Computed values

With r²SCAN, we obtain for aluminum zirconium carbide (Al4ZrC4) (space group P-3m1, No. 164) (+2% uniaxial deformation along [1-100]) a DOS near EF (about ±0.4 eV) of 0.104 states/eV per atom, an E(ε) − E(0) of 4.531 meV per atom and a uniaxial stress (+ tensile, − compressive) of 6.235 GPa. Calculations on Fe2Ga intermetallic (space group Cmmm, No. 65) (lattice parameters set to Fe2Sn values) with GGA-PBEsol yield a DOS near EF (about ±0.4 eV) of 1.025 states/eV per atom and a maximum local spin moment of 2.089 μ_B. With GGA-PBEsol, we obtain for Cu7AuIn4 intermetallic (space group P2/m, No. 10) (lattice parameters set to Ni7AuIn4 values) a DOS near EF (about ±0.4 eV) of 0.218 states/eV per atom. Calculations on tungsten molybdenum vanadium sulfide (WMo2VS8) (space group Imm2, No. 44) with PBE+rVV10L yield a DOS near EF (about ±0.4 eV) of 0.233 states/eV per atom. Calculations on Na2PF (space group P3) (+1.5% uniaxial strain along [0001]) with GGA-PBEsol yield a DOS near EF (about ±0.4 eV) of 0.387 states/eV per atom, an E(ε) − E(0) of 0.456 meV per atom and a uniaxial stress (+ tensile, − compressive) of 0.628 GPa. With GGA-PBE, we obtain for TaTiN2 (space group Pmm2) a DOS near EF (about ±0.4 eV) of 0.577 states/eV per atom, a maximum local spin moment of 0.002 μ_B and an energy relative to the Imm2 ordering with 62% unlike pairs of 14.30 meV per atom. With DFT-LDA, we obtain for YTiZr2 intermetallic (space group P3m1, No. 156) a DOS near EF (about ±0.4 eV) of 1.349 states/eV per atom. Calculations on tantalum niobium carbide (Ta4Nb3C7) (space group R-3m, No. 166) (under biaxial strain of +3% in the (0001) plane) with GGA-PBE yield a DOS near EF (about ±0.4 eV) of 0.338 states/eV per atom. With rSCAN, we obtain for beryllium gold oxide (BeAu4O6) (space group R-3m, No. 166) (lattice parameters set to BeCu4O6 values) (remark: doubtful) a DOS near EF (about ±0.4 eV) of 0.363 states/eV per atom. With SCAN, we obtain for SnReO5 (space group Amm2) (remark: doubtful) a DOS near EF (about ±0.4 eV) of 0.348 states/eV per atom. With rSCAN, we obtain for zirconium titanium niobium silicide (ZrTi2NbSi8) (space group Pmm2, No. 25) a DOS near EF (about ±0.4 eV) of 0.327 states/eV per atom. Calculations on Si11C (space group Pm, No. 6) (+1% biaxial strain in (001), no Poisson relaxation) with SCAN yield a DOS near EF (about ±0.4 eV) of 0.040 states/eV per atom.